Simulation summary

Compound, Space group, System, Functional, Remark, Result
4H-SiC, P63mc, "Cl on C's site next to a vacancy of Si, 4H polytype, charge +1, spin 1, on the hexagonal site of Si and the quasi-cubic site of C, about Cs symmetry, nucleus: Si with 4 C at 1.83 to 1.91 Å, 3.18 Å from the atom with the most spin, mean of 2 alike", DD-PBE0 on HSE06 geometries, -, integrated spin magnetization in the atom's Voronoi volume 0.005 electrons
HfZrO4, Pc, "vacancy of O next to a vacancy of O, polar orthorhombic phase, Hf and Zr in alternate (001) planes, charge -1, spin 1/2, on the O site with 2 Hf and 2 Zr at a mean 2.19 Å and the O site with 2 Hf and 2 Zr at a mean 2.19 Å, about C1 symmetry, nucleus: Hf with 6 O at 2.04 to 2.23 Å, 3.86 Å from the atom with the most spin", PBEsol on HSE06 geometries, this charge is never the stable one, integrated spin magnetization in the atom's Voronoi volume 0.077 electrons
β-silicon nitride, #176, "P at the Si position, charge -2, spin 1/2, about C1 symmetry, nucleus: Si with 4 N at 1.72 to 1.74 Å, 5.18 Å from the atom with the most spin", r2SCAN on HSE06 geometries, this charge is never the stable one, integrated spin magnetization in the atom's Voronoi volume 0.002 electrons
cubic diamond (carbon), -, "O-vacancy complex (O_C–V_C), charge -2, spin 1, about Cs symmetry, nucleus: C with 4 C at 1.53 to 1.55 Å, 2.43 Å from the atom with the most spin", r2SCAN on HSE06 geometries, -, integrated spin magnetization in the atom's Voronoi volume 0.030 electrons
zinc-blende SiGe, F-43m, "C on Si's site next to interstitial H, an ordered alloy, charge 0, spin 1/2, about C3v symmetry, nucleus: Ge with 1 H at 2.16 Å and 3 Si at 2.35 Å, with the most spin", PBEsol on HSE06 geometries, -, integrated spin magnetization in the atom's Voronoi volume 0.311 electrons
diamond cubic silicon, #227, "Ga–Zn complex (Ga_Si–Zn_Si), charge 0, spin 1/2, about Cs symmetry, nucleus: Si with 1 Zn at 2.32 Å and 3 Si at 2.33 to 2.36 Å, 4.06 Å from the atom with the most spin", PBEsol on HSE06 geometries, probably depends on the cell's size, integrated spin magnetization in the atom's Voronoi volume 0.007 electrons
baddeleyite-type hafnia, -, "vacancy on the Hf sublattice, charge -1, spin 1/2, about C1 symmetry, nucleus: Hf with 7 O at 2.05 to 2.24 Å, 5.77 Å from the atom with the most spin", r2SCAN on HSE06 geometries, the state is in doubt, integrated spin magnetization in the atom's Voronoi volume 0.000 electrons
zinc-blende gallium(III) phosphide, #216, "vacancy on the P sublattice, charge +2, spin 1/2, about C3v symmetry, nucleus: Ga with 4 P at 2.35 to 2.40 Å, 6.84 Å from the atom with the most spin, mean of 3 alike", DD-PBE0 on HSE06 geometries, this charge is never the stable one, integrated spin magnetization in the atom's Voronoi volume 0.004 electrons
α-quartz silicon dioxide, #154, "Cr at the Si position, charge -1, spin 3/2, about C2 symmetry, nucleus: Cr with 4 O at 1.83 to 1.85 Å, part of the defect and with the most spin", r2SCAN on HSE06 geometries, -, integrated spin magnetization in the atom's Voronoi volume 2.713 electrons
wurtzite GaN, P63mc, "Mg on Ga's site next to a vacancy of Ga, charge -1, spin 3/2, about C1 symmetry, nucleus: Ga with 4 N at 1.93 to 1.95 Å, 5.15 Å from the atom with the most spin", HSE06, -, integrated spin magnetization in the atom's Voronoi volume -0.003 electrons; local s-channel spin population (PAW-sphere projection) -0.006 electrons; atomic p spin population ρ_p (PAW sphere) -0.011 electrons; d-orbital spin population in the atom's PAW sphere 0.010 electrons
sinoite (disilicon dinitride oxide), -, "Cu at the Si position, charge +1, spin 2, about C1 symmetry, nucleus: Cu with 1 O at 1.78 Å and 3 N at 1.85 to 1.97 Å, part of the defect and with the most spin", DD-PBE0 on HSE06 geometries, -, integrated spin magnetization in the atom's Voronoi volume 0.888 electrons
monoclinic zirconium dioxide, #14, "F–H complex (F_O–H_i), charge +1, spin 1/2, on the O site with 3 Zr at a mean 2.09 Å, about C1 symmetry, nucleus: F with 3 Zr at 2.21 to 2.29 Å, 1 H at 2.31 Å and 1 O at 2.49 Å, part of the defect, 2.23 Å from the atom with the most spin", r2SCAN on HSE06 geometries, this charge is never the stable one, integrated spin magnetization in the atom's Voronoi volume 0.009 electrons
rutile stannic oxide, -, "vacancy on the Sn sublattice, charge -2, spin 1, about Ci symmetry, nucleus: Sn with 6 O at 1.93 to 2.12 Å, 2.1 Å from the atom with the most spin, mean of 2 alike", r2SCAN on HSE06 geometries, this charge is never the stable one, integrated spin magnetization in the atom's Voronoi volume -0.006 electrons
cubic Y2O3, Ia-3, "vacancy of Y, charge +1, spin 1, on the Y site with 6 O at a mean 2.28 Å, about C1 symmetry, nucleus: Y with 6 O at 2.21 to 2.33 Å, 2.28 Å from the atom with the most spin", DD-PBE0 on HSE06 geometries, the state is in doubt, integrated spin magnetization in the atom's Voronoi volume -0.009 electrons
IGZO, #10, "Hf–vacancy complex (Hf_In–V_In), Ga and Zn ordered in rows, charge -1, spin 1/2, on the In site with 6 O at a mean 2.19 Å and the In site with 6 O at a mean 2.19 Å, about C1 symmetry, nucleus: In with 6 O at 2.14 to 2.22 Å, 5.07 Å from the atom with the most spin", r2SCAN on HSE06 geometries, -, integrated spin magnetization in the atom's Voronoi volume 0.000 electrons